First-principles data

With r²SCAN, we obtain for In3Ga2P5 (space group I-4m2) a computed min. direct gap of 1.165 eV.
Calculations on vanadium on the titanium site in TiSnS3Se (space group P3m1) (1 out of 4) with SevenNet-0 (machine-learned potential) (remark: doubtful: it includes the strain energy of another functional's geometry) yield an energy of substitution of 1.52 eV.
Calculations on BiSb3Se2Te4 (space group Pm) with PBE+D3(BJ) yield a lattice constant a of 7.308 Å, a unit-cell edge length b of 4.215 Å, a c-axis lattice parameter of 10.12 Å, a mass per unit volume of 6.819 g/cm^3, a mean nearest-neighbor separation of 2.987 Å and a β (conventional cell) of 103.9 deg.
With PBE+D3(BJ), we obtain for Sb substituting for Se in CdSeO3 (space group Pnma) (12.5% Sb) a computed widest DOS gap near the Fermi level EF of 1.990 eV and a computed HOMO-LUMO gap of 0.460 eV.
With GGA-PBEsol, we obtain for PbSnSSe (space group R3m) an incompressibility of 57 GPa.
With PET-OMat-S (machine-learned potential), we obtain for neutral germanium on the tin site (Ge_Sn) in SnGe3 (space group P-4m2) (tin-rich, 32 atoms/cell) a ΔEf of -0.15 eV.
With GGA-PBEsol, we obtain for a (100) slab of orthorhombic NiGe (10.6 Å thick) a work function of 4.69 eV.
With optB88-vdW, we obtain for Sb substituting for Ir in IrS2 (space group Pa-3) (12.5% Sb) a D(E) averaged from about 0.4 eV below to about 0.4 eV above EF of 0.634 states/eV per atom.